Calculated properties

ScTa2Ga4 (space group I4/mmm) by AM05 (remark: doubtful: it includes the strain energy of another functional's geometry) → formation energy -0.41 eV/atom
ThRhAs (space group F-43m, #216) by PBEsol (remark: without LO-TO splitting) → highest zone-center phonon 164 cm-1